{"compound": "In4AlP4Sb", "space_group": "Cm", "system": "(11-20) surface, 8.4 Å film", "method": "DFT (PBEsol)", "electron affinity [eV]": 4.01}
{"compound": "CaY4Rh5", "space_group": "P4/mmm", "system": "(110) surface, 7.2 Å film", "method": "DFT (PBEsol)", "surface energy [J/m2]": 1.45}
{"compound": "Ca2PF", "space_group": "Pmmn", "system": "(010)-oriented surface, slab thickness = 10.6 Å", "method": "HSE12", "electron affinity [eV]": 1.86}
{"compound": "Ba2LaNbO6", "space_group": "C2/m", "system": "In substituting for Nb, 1 in 4", "method": "DFT (r2SCAN)", "substitution energy [eV]": 8.77}